Task: estimate the r²SCAN result for rhombohedral ordered BaSe0.5S0.5 (No. 166).
Answer: density 4.59 g/cm³, energy above competing phases 4 meV/atom and cohesive energy 4.79 eV/atom

Q: What does r²SCAN give for orthorhombic MgPdPt (No. 65)?
A: The density is 11.76 g/cm³, the energy above competing phases is 7 meV/atom, the cohesive energy is 4.48 eV/atom and the states at Fermi level is 0.44 per eV per atom.

Task: estimate the r2SCAN+rVV10 result for CaPbCl6 (R-3).
Answer: density 3.58 g/cm³ and cohesive energy 3.23 eV/atom

Q: What does r2SCAN+rVV10 give for AgScSe2 (R-3m)?
A: The density is 5.95 g/cm³ and the cohesive energy is 4.44 eV/atom.
Experiment gives AgScSe2 (orthorhombic, AgErSe2 type, P212121) a density of 5.33 g/cm³ (X-ray density).

Q: What does r²SCAN give for CaMg2Al20 (Cmcm)?
A: The density is 2.60 g/cm³, the energy above competing phases is 44 meV/atom, the cohesive energy is 3.37 eV/atom and the states at Fermi level is 0.38 per eV per atom.

Task: estimate the r²SCAN result for trigonal InPoTh (No. 164).
Answer: density 8.47 g/cm³, energy above competing phases 67 meV/atom, cohesive energy 4.23 eV/atom and states at Fermi level 0.11 per eV per atom

Q: What does r²SCAN give for trigonal Te2TlZr (No. 156)?
A: The density is 6.85 g/cm³, the energy above competing phases is 77 meV/atom, the cohesive energy is 3.83 eV/atom and the states at Fermi level is 0.68 per eV per atom.

Q: What does r²SCAN give for tetragonal Ge2HoRh2 (No. 139)?
A: The density is 9.93 g/cm³, the energy above competing phases is -20 meV/atom and the states at Fermi level is 0.47 per eV per atom.